Within HSE06 hybrid DFT, near-interface N vacancy in Al₂SiO₅/GaN(0001) (d = 6.1 Å from interface 2 into GaN, (0001̄) N-face of GaN abutting Al₂SiO₅, NN: 4 Ga) (remark: one site in one model; not converged with the cell's size; an unsure charge correction; this method missed its lab check; includes rebonding) is found to have a mass-weighted displacement ΔQ between the charge states (+3/+1) of 12.4 amu^½ Å.

An O atom (bonded to 3 Ga at 1.86 to 1.88 Å) (the higher in coupling of 2 such) in a-In–Ga–Zn–O with cation ratio In:Ga:Zn = 1:4:1 (pristine structure from quench run 4) was studied in r²SCAN with semicore states (remark: such values missed their lab check; a learned potential made the glass), where its quadrupole coupling C_Q of ¹⁷O equals 6.49 MHz.

One impact of a neutral 25 eV Ar atom on clean β-Si₃N₄ (0001) surface after reconstruction (normal incidence, aimed 0.1 Å from the highest atom (N), path passing 0.10 Å from N at the top and 1.47 Å from Si 0.6 Å below the top, slab at 0 K, at peak force on the projectile) was studied in RPBE on r²SCAN geometries (remark: not checked against measurements; one trajectory, not a mean), where its potential energy (relative to the slab at rest and the projectile far away) equals 10.05 eV.

Within rev-vdW-DF2, the elementary step CH₂OH* → HCHO* + H* on the Si-terminated (210) surface of HfSi (cell with b < c < a) (remark: not checked against measurements) is found to have a reaction energy (each species adsorbed separately) of -0.76 eV.

the reaction 5 TiCl4(g) + 16 Si2Cl6(g) → Ti5Si3(s) + 29 SiCl4(g) was studied in rev-vdW-DF2 (remark: this method missed its lab check, putting depositions too far uphill), where its electronic reaction energy equals 1.59 eV, its reaction free energy with each gas at 1 bar (200 °C) equals -2.16 eV, its reaction free energy with each gas at 1 bar (300 °C) equals -2.82 eV and its reaction free energy with each gas at 1 bar (400 °C) equals -3.44 eV.

The band of the antisymmetric C-H stretch of CH3 bonded to Pt (6 modes per cell) at the reacting site after the step Pt(MeCp)Me3 → C9H15Pt* + H* (Pt(MeCp)Me3 dissociates at a C-H bond of the ring's methyl) on Ir(111) with 0.25 ML of O in fcc hollows, (2×2) (in-plane cell area of 1.0 nm²) was studied in r²SCAN+rVV10 (remark: not checked against measurements; the product may have lower forms), where its infrared intensity (per cell, field normal to the surface) equals 41 km/mol.

Within DD-PBE0 on HSE06 geometries, a silver atom occupying a zirconium lattice site in m-ZrO₂ (charge 0, spin 1/2, about C1 symmetry, nucleus: O with 3 Zr at 2.08 to 2.18 Å and 1 O at 2.36 Å, 2.36 Å from the atom with the most spin) (remark: a lower, rearranged state exists) is found to have an isotropic ¹⁷O hyperfine coupling a of -34.0 MHz, an axial ¹⁷O hyperfine coupling b (A∥ = a + 2b) of -31.2 MHz, a quadrupole coupling eQVzz/h of ¹⁷O of -2.60 MHz and a net spin on the atom (in its Voronoi cell) of 0.188 electrons.

Vanadium at an interstitial site in diamond-cubic Ge (No. 227) (at the measured lattice, charge +2, spin 3/2, about Td symmetry, nucleus: Ge with 4 Ge at 2.44 Å, 5.02 Å from the atom with the most spin, mean of 4 alike) was studied in PBEsol on HSE06 geometries, where its net spin on the atom (in its Voronoi cell) equals 0.014 electrons.

Si on In's site in wurtzite InN (P63mc) (charge +1, no free-carrier scattering, 1e20 defects/cm³, 300 K, relaxation-time approximation) was studied in PBEsol (partly with r²SCAN force constants) + T-matrix and Boltzmann transport (remark: the same calculation in r2SCAN missed its lab check on dopants that give free carriers; the defect's scattering is probably a little low; the host's gap nearly or wholly closes in this functional), where its phonon frequency (below which 50% of the heat is carried) equals 1.6 THz and its phonon mean free path (below which 50% of the heat is carried) equals 390 nm.

Within G0W0@ωB97X-D3(BJ)//ωB97X-D3(BJ), gaseous Ir(hfac)(CO)2 (name: dicarbonyl(hexafluoroacetylacetonato)iridium) (remark: not checked against measurements) is found to have a binding energy of occupied level 13 (counted from the highest, with levels of like energy grouped) of 16.2 eV, a binding energy of occupied level 14 (counted from the highest, with levels of like energy grouped) of 16.3 eV, a binding energy of occupied level 15 (counted from the highest, with levels of like energy grouped) of 16.4 eV, a binding energy of occupied level 16 (counted from the highest, with levels of like energy grouped) of 16.4 eV, a binding energy of occupied level 17 (counted from the highest, with levels of like energy grouped) of 16.8 eV and a binding energy of occupied level 18 (counted from the highest, with levels of like energy grouped) of 16.9 eV.

A beryllium atom occupying an indium lattice site in AlIn₃As₄ (No. 215) (ordered phase of the alloy) was studied in HSE06 hybrid DFT, where its distance from the Be atom to its nearest neighbour, As (charge -1) equals 2.31 Å and its displacement of the Be atom from the lattice site (charge -1) equals 0.01 Å.

The etch step (*Si)2Si(OH)2 + OH(g) → (*Si)Si(OH)3 + *Si• (OH• breaking the Si-Si back bond; once the site has reacted with 1 H2O) on (111) surface of silicon with one H atop every top-layer Si atom (surface area of 1.15 nm² per cell) was studied in r²SCAN+rVV10 (remark: this method missed its lab check on barriers; no saddle was found; semilocal DFT tends to lower or remove radicals' barriers; the path was followed in a higher electronic state), where its activation barrier (from the start of the path) equals 0.00 eV.

the van der Waals bilayer of monolayer GaSe-type AlSe on polar monolayer α-In₂Se₃-type Ga₂Se₃ (1×1 on 1×1 supercell, polar layer strained to match, its dipole pointing toward the GaSe-type AlSe on its fourfold side) was studied in r²SCAN+rVV10 (remark: not checked against measurements), where its conduction band offset (GaSe-type AlSe's edge minus the polar layer's) equals -0.346 eV and its conduction band edge of GaSe-type AlSe relative to the vacuum below the polar layer equals -5.179 eV.

Within r²SCAN ΔSCF, a metal with a share of the trapped electrons at an O vacancy holding one H (charge -1; with two electrons trapped on metals) in a-In–Ga–Zn–O with cation ratio In:Ga:Zn = 5:1:6 (remark: not checked against measurements; a learned potential made the glass; most sites may ionize in a larger cell; some sites aren't minima in HSE06; some sites include a lasting rearrangement of the glass; most sites are probably less stable than at charge +1) is found to have a scatter (1σ) of the core-level In 3d binding-energy shift (over 29 sites where that is In) of 0.28 eV.

an In vacancy near the interface of Al2O3 on cation-terminated In0.5Ga0.5As(001) (0.3 Å into the In0.5Ga0.5As from interface 2, the lower cation-terminated (001) face of In0.5Ga0.5As against Al2O3, at a site bonded to 2 As + 3 O) was studied in r2SCAN meta-GGA (remark: one site in one model; one charge is only metastable; includes a wider rearrangement of the stack; not converged with the cell's size; the same calculation in HSE06 missed its lab check), where its transition level above valence band of In0.5Ga0.5As (-1/-2) equals 1.05 eV and its transition level above valence band of In0.5Ga0.5As (-1/-3) equals 0.81 eV.

P on Si's site with added H near the interface of nitrided SiO2 on the polar faces of 4H-SiC (nitrided SiO₂/4H-SiC interface 1 (Si face, (0001)), 0.7 Å into the 4H-SiC) was studied in HSE06 hybrid DFT (remark: one site in one model; not checked against measurements), where its passivation reaction energy (negative if exothermic) exchanging atoms with H2 molecules (Fermi level at mid-gap of 4H-SiC) equals -0.45 eV.

Within r²SCAN+rVV10//rev-vdW-DF2, the reaction HCOOH* → COOH* + H* on Mo(110) precovered with 7.1 CO per nm² (1.12 nm² cell) (remark: not checked against measurements) is found to have a reaction energy (each species adsorbed separately) of -0.42 eV.

Within PBEsol on HSE06 geometries, a rhenium atom occupying a zinc lattice site in wurtzite ZnO (charge +3, spin 1, about C3v symmetry, nucleus: O with 4 Zn at 1.93 to 1.99 Å, 3.99 Å from the atom with the most spin, mean of 6 alike) is found to have an isotropic ¹⁷O hyperfine coupling a of -2.46 MHz, an axial ¹⁷O hyperfine coupling b (A∥ = a + 2b) of -0.40 MHz, a quadrupole coupling eQVzz/h of ¹⁷O of -0.36 MHz and a net spin on the atom (in its Voronoi cell) of 0.005 electrons.

C on O's site next to Zr on Hf's site in monoclinic HfO2 (P21/c) (charge +3, spin 1/2, on the O site with 3 Hf at a mean 2.08 Å, about C1 symmetry, nucleus: O with 4 Hf at 2.12 to 2.28 Å, 2.52 Å from the atom with the most spin) was studied in DD-PBE0 on HSE06 geometries, where its isotropic ¹⁷O hyperfine coupling a equals -13.3 MHz, its axial ¹⁷O hyperfine coupling b (A∥ = a + 2b) equals -3.43 MHz, its quadrupole coupling eQVzz/h of ¹⁷O equals -1.07 MHz and its net spin on the atom (in its Voronoi cell) equals 0.025 electrons.

An ordered monolayer of the aminosilane C12H29NSi (O-H* + R-SiMe2(NMe2) → O-SiMe2R* + HNMe2, R = octyl) on hydroxyl-terminated α-Al₂O₃(11̄02) (4.1 terminal + 4.1 bridging OH per nm²) (grafting density 2.74 molecules/nm², 2 per simulation cell) was studied in rev-vdW-DF2 (remark: not checked against measurements), where its reaction energy per molecule (from the uncoated surface and the gas, negative if favourable) equals -1.27 eV and its reaction energy per area (from the uncoated surface and the gas, negative if favourable) equals -3.5 eV/nm².

A C atom (in C11H10Co2O5; bonded to 2 C and 2 Co) of the adsorbed product of the step CCTBA → CO* + C11H10Co2O5* (CCTBA dissociates at its Co-C bond) on bare Cu(111) slab (surface concentration Γ = 1.14 nm⁻²) was studied in r²SCAN ΔSCF on r²SCAN+rVV10 geometries (remark: not checked against measurements; the product may have lower forms), where its core-level C 1s binding-energy shift (relative to C bonded to 2 C and 2 Co in gaseous CCTBA, after adding the adsorbate-free surface's work function) equals -1.57 eV, its initial-state part of the C 1s shift (relative to C bonded to 2 C and 2 Co in gaseous CCTBA, after adding the adsorbate-free surface's work function) equals 0.44 eV and its final-state (screening) part of the C 1s shift (relative to C bonded to 2 C and 2 Co in gaseous CCTBA, after adding the adsorbate-free surface's work function) equals -2.01 eV.

the reaction Zr(CH3O)* + H* → Zr* + CH3OH* on Si-terminated ZrSi2(021) (axes c < a < b) was studied in RPBE//rev-vdW-DF2 (remark: this method puts whole depositions too far uphill), where its reaction energy (each species adsorbed separately) equals 2.08 eV.

The band of the bend of OH bonded to Si (mixed with the Si-O stretch of OH bonded to Si; motion of the slab's own bonds; 3 modes per cell) at the reacting site before the step O-H* + Si(nPr)(OMe)3 → O-Si(nPr)(OMe)2* + MeOH on α-cristobalite SiO₂(101) surface with 4.9 single silanol groups per nm² (in-plane cell area of 1.6 nm²) was studied in rev-vdW-DF2 (remark: not checked against measurements), where its infrared intensity (per cell, field normal to the surface) equals 27 km/mol.

Within PBE0-D3(BJ)//ωB97X-D3(BJ), e⁻ + ScCl₃(OC4H8) → [ScCl₂(OC4H8)]⁺ + Cl⁻ + e⁻ in the gas phase (thf: tetrahydrofuran) (remark: not checked against measurements) is found to have a thermochemical threshold energy at 0 K of 7.49 eV.

the reaction Rh(acac)(cod)* → Rh(cyclo[CH2CH2CHCHCH2CHCHCH])(acac)* + H* on Rh(111) precovered with 4.5 C2H5 per nm² (1.57 nm² cell, acac: acetylacetonate, cod: 1,5-cyclooctadiene) was studied in RPBE//rev-vdW-DF2 (remark: the reactant is unbound in this method, so this means little), where its activation barrier from the adsorbed reactant equals 1.44 eV.

the reaction Al(CH3CH(CH2)CH3)2(EtCp)* → Al(CH3CH(CH2)CH3)(EtCp)* + CH3CH(CH2)CH3* on Al-terminated NiAl(100) was studied in optB88-vdW//rev-vdW-DF2 (remark: this method puts whole depositions too far uphill; a bond is so stretched that an adsorbate may be little more than its pieces; an adsorbate's ring lies on the surface, and has nearly left its metal), where its reaction energy (each species adsorbed separately) equals -0.57 eV.

Within HISS, Ga vacancy (V_Ga) near the heterojunction of pseudomorphic Al₀.₅Ga₀.₅N with GaN(0001) (d = 1.0 Å from interface 1 into GaN, (0001) Ga-face of GaN abutting Al₀.₅Ga₀.₅N, NN: 4 N) (remark: one site in one model; a metastable level in HSE06; the defect moves or rebonds away from this site; includes a wider rearrangement of the stack; the same calculation in HSE06 missed its lab check) is found to have a transition level above valence band of GaN (+3/+2) of 1.42 eV.

Within r²SCAN with semicore states, a Zn atom (bonded to 4 O at 1.92 to 2.24 Å) in amorphous Ga-Zn oxide (Ga:Zn = 2:1) (defect-free, quenched sample 5) (remark: such values missed their lab check; a learned potential made the glass) is found to have a quadrupole coupling C_Q of ⁶⁷Zn of 40.2 MHz.

Within r2SCAN meta-GGA, a Ga atom (bonded to 5 O; 3.30 Å from the defect) at an O vacancy holding one H (charge -1; as H on metal; the missing O was bonded to 3 Ga; nearest metals Ga at 1.8 Å, Ga at 1.8 Å, Ga at 2.0 Å, Ga at 3.3 Å and Ga at 3.6 Å) in non-crystalline In-Ga oxide of metal composition In:Ga = 1:5 (remark: not checked against measurements; a learned potential made the glass; metals trap two of the electrons, and in HSE06 such forms are almost never as stable as charge +1; without the cell's charged background, about 0.2 eV higher per unit of positive charge; with the core hole its sign may differ) is found to have an initial-state Ga 1s binding-energy shift (relative to its element's mean in the defect-free film) of 0.15 eV and an initial-state Ga 1s binding-energy shift (relative to the same atom without the defect) of -0.04 eV.

A palladium atom occupying an indium lattice site in bixbyite In₂O₃ (No. 206) (charge 0, spin 1/2, on the In site with 6 O at a mean 2.18 Å, about Ci symmetry, nucleus: O with 1 Pd at 2.06 Å and 3 In at 2.18 to 2.24 Å, 2.06 Å from the atom with the most spin, mean of 2 alike) was studied in PBEsol on HSE06 geometries, where its isotropic ¹⁷O hyperfine coupling a equals -13.9 MHz, its axial ¹⁷O hyperfine coupling b (A∥ = a + 2b) equals -3.24 MHz, its quadrupole coupling eQVzz/h of ¹⁷O equals -4.22 MHz and its net spin on the atom (in its Voronoi cell) equals 0.018 electrons.

Within r²SCAN on HSE06 geometries, the phosphorus–iron complex (P(N)–Fe(Ga)) in wurtzite GaN (charge -1, spin 2, about Cs symmetry, nucleus: Ga with 4 N at 1.95 Å, 4.74 Å from the atom with the most spin) (remark: the isotropic part lacks core polarization; in a test radical the isotropic part was over 25% off the all-electron value) is found to have an isotropic ⁶⁹Ga hyperfine coupling a of 15.5 MHz and an axial ⁶⁹Ga hyperfine coupling b (A∥ = a + 2b) of 0.89 MHz.

Within r²SCAN+rVV10 with HSE06 band edges, a platinum atom occupying a lead lattice site in galena (PbS) (remark: this method missed its lab check) is found to have a lowest stable charge of -2 e.